First-principles data

VTaNbC3 (P4mm) / GGA-PBEsol (remark: without LO-TO splitting) / highest-frequency Γ mode without LO–TO splitting: 733 cm⁻¹